First-principles data

DFT-HSE06 run on Sn2GeSi3N8 (R3m, No. 160), neutral silicon-site vacancy (VSi), 28-atom host supercell finished: net μ_spin per cell = 4 μ_B, largest single-site spin moment (m_max) = 0.613 μ_B